PbSiC2 (space group Pmm2) was studied in optB88-vdW, where its density of states within about 0.2 eV of the Fermi level equals 0.316 states/eV per atom. Within LDA (VWN), Cs3TbF6 (space group Fm-3m) is found to have a theoretical band gap of 0.24 eV. Nb2MoSiGe5 (space group C2) was studied in PET-MAD-S 1.6 (machine-learned potential) (remark: without LO-TO splitting), where its highest zone-center phonon equals 345 cm-1. Within hybrid DFT (HSE06), MgTi2Pt9 (space group P4/mmm) is found to have a formation energy of -0.95 eV/atom. SmNiRuGe2 (space group I-4m2) (P = 4.5 GPa) was studied in DFT-PBEsol, where its theoretical band gap equals 0.00 eV. β-O ((0001) plane strained biaxially by +1%) was studied in rVV10, where its largest spin moment on one atom equals 0.646 μB, its energy relative to the unstrained cell equals 0.111 meV/atom and its mean in-plane stress, positive in tension equals 0.098 GPa. Fe2Sb3 (space group R-3c) ((0001) plane strained biaxially by +0.75%) was studied in SevenNet-0 (machine-learned potential) (remark: doubtful: it relaxed to a cell whose proportions differ from the given one's by over 8%), where its volume equals 19.9 Å³/atom. W2Mo5 (space group I4/mmm) was studied in DFT (r2SCAN), where its density of states within about 0.2 eV of the Fermi level equals 0.525 states/eV per atom, its shear modulus (Hill average) equals 135.0 GPa, its Young's modulus (Hill average) equals 350.1 GPa, its elastic constant C11 equals 509.5 GPa, its elastic constant C12 equals 176.6 GPa and its elastic constant C13 equals 174.1 GPa.